When an O atom (neighbours Ga at 1.86 Å (which has 4 O), Ga at 2.02 Å (5 O), In at 2.24 Å (6 O), In at 2.37 Å (5 O); 3.37 Å from the defect) at an O vacancy (charge 0; the missing O was bonded to 2 Ga and 1 Zn; nearest metals Zn at 1.5 Å, Ga at 1.5 Å, Ga at 2.6 Å, In at 3.3 Å and In at 3.8 Å) in amorphous InGaZnO4 with a low mass density of 5.24 g cm⁻³ is calculated with HSE06 on r2SCAN geometries (remark: such values missed their lab check; a learned potential made the glass; includes a lasting rearrangement of the glass), the quadrupole coupling C_Q of ¹⁷O is -2.67 MHz and the field-gradient asymmetry η is 0.61.